Calculated properties

We ran r2SCAN-D4//rev-vdW-DF2 on solid In(C4H10NO)(tBu)2 (C4H10NO has SMILES CNCCC[O-]) (molecular crystal, space group Pbcn, 8 formula units per primitive cell, hypothetical packing copied from the Ga analogue) (remark: the same calculation in rev-vdW-DF2 missed its lab check on differences between like compounds) and found that its static sublimation energy (no vibrations) is 115.3 kJ/mol, its sublimation enthalpy at 298 K (estimated as the static energy minus 2RT) is 110.4 kJ/mol and its D4 dispersion part of the static sublimation energy is 57.9 kJ/mol.

When solid Lu(C12H22NO2)3 (C12H22NO2 has SMILES CCC(C=C([O-])C(C)(C)C)=NCCOC) (P21/c molecular solid, 4 f.u. in each primitive cell, hypothetical packing borrowed from the analogous erbium compound) is calculated with rev-vdW-DF2 (remark: this method missed its lab check on differences between like compounds; this functional's sublimation energies depend on the pseudopotentials), the static sublimation energy (no vibrations) is 191.1 kJ/mol, the sublimation enthalpy at 298 K (estimated as the static energy minus 2RT) is 186.1 kJ/mol, the energy to separate the crystal into unrelaxed molecules is 205.1 kJ/mol and the energy change of a free molecule on relaxing from its shape in the crystal is -14.0 kJ/mol.

We ran rev-vdW-DF2 on solid Gd(bipy)(hfac)3 (hypothetical molecular crystal isostructural with the Tb analogue, space group P-1, 4 f.u. per primitive cell, ordered approximation to a disordered crystal) (remark: this method missed its lab check on differences between like compounds; this functional's sublimation energies depend on the pseudopotentials) and found that its static sublimation energy (no vibrations) is 166.8 kJ/mol, its sublimation enthalpy at 298 K (estimated as the static energy minus 2RT) is 161.8 kJ/mol, its energy to separate the crystal into unrelaxed molecules is 183.1 kJ/mol and its energy change of a free molecule on relaxing from its shape in the crystal is -16.3 kJ/mol.

When solid Ni(C11H25NPS)2 (C11H25NPS has SMILES CC(C)N=P([S-])(C(C)(C)C)C(C)(C)C) (P21/c molecular crystal with 4 formula units in the primitive unit cell) is calculated with r2SCAN-D4//rev-vdW-DF2 (remark: the same calculation in rev-vdW-DF2 missed its lab check on differences between like compounds), the static sublimation energy (no vibrations) is 129.8 kJ/mol, the sublimation enthalpy at 298 K (estimated as the static energy minus 2RT) is 124.8 kJ/mol and the D4 dispersion part of the static sublimation energy is 96.2 kJ/mol.

When solid Bi(C3HF6O)3(py)2 (C3HF6O has SMILES [O-]C(C(F)(F)F)C(F)(F)F) (molecular crystal, space group P32, 3 formula units per primitive cell) is calculated with r2SCAN-D4//rev-vdW-DF2 (remark: the same calculation in rev-vdW-DF2 missed its lab check on differences between like compounds), the static sublimation energy (no vibrations) is 155.0 kJ/mol, the sublimation enthalpy at 298 K is 149.5 kJ/mol and the D4 dispersion part of the static sublimation energy is 84.1 kJ/mol.

We ran r2SCAN+rVV10//rev-vdW-DF2 on solid Pr(C13H23)3 (C13H23 has SMILES C=C(C=C([CH2-])C(C)(C)C)C(C)(C)C) (P-1 molecular crystal with 2 formula units in the primitive unit cell) (remark: the same calculation in rev-vdW-DF2 missed its lab check on differences between like compounds) and found that its static sublimation energy (no vibrations) is 177.1 kJ/mol and its sublimation enthalpy at 298 K (estimated as the static energy minus 2RT) is 172.1 kJ/mol.

When solid Lu(C13H32N3Si2)(hmds)2 (C13H32N3Si2 has SMILES CC(C)N=C([N-]C(C)C)N([Si](C)(C)C)[Si](C)(C)C) (P21/c molecular solid, 4 f.u. in each primitive cell, hypothetical packing borrowed from the analogous cerium compound) is calculated with r2SCAN-D4//rev-vdW-DF2 (remark: the same calculation in rev-vdW-DF2 missed its lab check on differences between like compounds), the static sublimation energy (no vibrations) is 138.8 kJ/mol, the sublimation enthalpy at 298 K (estimated as the static energy minus 2RT) is 133.9 kJ/mol and the D4 dispersion part of the static sublimation energy is 112.3 kJ/mol.

We ran rev-vdW-DF2 on solid V(acac)3 (molecular crystal, space group P21/c) (remark: this method missed its lab check on differences between like compounds; this functional's sublimation energies depend on the pseudopotentials) and found that its static sublimation energy (no vibrations) is 139.7 kJ/mol, its sublimation enthalpy at 298 K is 134.4 kJ/mol, its energy to separate the crystal into unrelaxed molecules is 149.0 kJ/mol and its energy change of a free molecule on relaxing from its shape in the crystal is -9.3 kJ/mol.

We ran PBE0-D4//rev-vdW-DF2 on solid Y(C5H4SiMe3)3 (C5H4SiMe3 has SMILES C[Si](C)(C)c1cc[cH-]c1) (molecular solid, Pbca (No. 61), 8 formula units per unit cell) (remark: the same calculation in rev-vdW-DF2 missed its lab check on differences between like compounds) and found that its static sublimation energy (no vibrations) is 133.0 kJ/mol, its sublimation enthalpy at 298 K (estimated as the static energy minus 2RT) is 128.0 kJ/mol and its D4 dispersion part of the static sublimation energy is 154.6 kJ/mol.

We ran r2SCAN-D4//rev-vdW-DF2 on solid C4H14B2Cl6N2Si2 (SMILES C[Si](C)(Cl)[NH+]1[B-](Cl)(Cl)[NH+]([Si](C)(C)Cl)[B-]1(Cl)Cl) (molecular crystal, space group Pbca, 4 formula units per primitive cell) (remark: the same calculation in rev-vdW-DF2 missed its lab check on differences between like compounds) and found that its static sublimation energy (no vibrations) is 105.2 kJ/mol, its sublimation enthalpy at 298 K is 101.5 kJ/mol and its D4 dispersion part of the static sublimation energy is 64.7 kJ/mol.

We ran PBE0-D4//rev-vdW-DF2 on solid Mg(C5Me5)(C2H12B2N)(thf) (C2H12B2N has SMILES [BH3-][N+]([BH3-])(C)C) (P21/c molecular crystal with 4 formula units in the primitive unit cell) (remark: the same calculation in rev-vdW-DF2 missed its lab check on differences between like compounds) and found that its static sublimation energy (no vibrations) is 110.3 kJ/mol, its sublimation enthalpy at 298 K is 105.6 kJ/mol and its D4 dispersion part of the static sublimation energy is 118.6 kJ/mol.

When solid Zn(C17H32N3)2 (C17H32N3 has SMILES CCN(CC)C(=NC1CCCCC1)[N-]C1CCCCC1) (P21/c molecular crystal with 4 formula units in the primitive unit cell) is calculated with PBE0-D4//rev-vdW-DF2 (remark: the same calculation in rev-vdW-DF2 missed its lab check on differences between like compounds), the static sublimation energy (no vibrations) is 163.1 kJ/mol, the sublimation enthalpy at 298 K (estimated as the static energy minus 2RT) is 158.2 kJ/mol and the D4 dispersion part of the static sublimation energy is 192.9 kJ/mol.

When solid-state Nd(iPr-guan)3 (C2/c molecular crystal with 4 formula units in the primitive unit cell) is calculated with rev-vdW-DF2 (remark: this method missed its lab check on differences between like compounds; this functional's sublimation energies depend on the pseudopotentials), the static sublimation energy (no vibrations) is 152.6 kJ/mol, the sublimation enthalpy at 298 K (estimated as the static energy minus 2RT) is 147.6 kJ/mol, the energy to separate the crystal into unrelaxed molecules is 165.9 kJ/mol and the energy change of a free molecule on relaxing from its shape in the crystal is -13.3 kJ/mol.

When solid Ti(C9H20N3)2Cl2 (C9H20N3 has SMILES CCN=C([N-]C(C)(C)C)N(C)C) (hypothetical molecular crystal isostructural with the Zr analogue, space group P21/c, 4 f.u. per primitive cell, ordered approximation to a disordered crystal) is calculated with r2SCAN+rVV10//rev-vdW-DF2 (remark: the same calculation in rev-vdW-DF2 missed its lab check on differences between like compounds), the static sublimation energy (no vibrations) is 171.8 kJ/mol and the sublimation enthalpy at 298 K (estimated as the static energy minus 2RT) is 166.9 kJ/mol.

When solid Ta(C5H15N2Si)(NtBu)(NMe2)2 (C5H15N2Si has SMILES CN(C)[N-][Si](C)(C)C) (P21/c molecular crystal with 8 formula units in the primitive unit cell) is calculated with r2SCAN-D4//rev-vdW-DF2 (remark: the same calculation in rev-vdW-DF2 missed its lab check on differences between like compounds), the static sublimation energy (no vibrations) is 101.2 kJ/mol, the sublimation enthalpy at 298 K (estimated as the static energy minus 2RT) is 96.3 kJ/mol and the D4 dispersion part of the static sublimation energy is 70.7 kJ/mol.

We ran r2SCAN-D4//rev-vdW-DF2 on the sublimation 1/2 Mo2Cl10(s) → MoCl5(g) (molecular crystal, space group P21/c, 4 formula units per primitive cell) (remark: the same calculation in rev-vdW-DF2 missed its lab check on differences between like compounds; the crystal's electronic state is unsure) and found that its static sublimation energy (no vibrations) is 81.7 kJ/mol and its sublimation enthalpy at 298 K is 77.0 kJ/mol.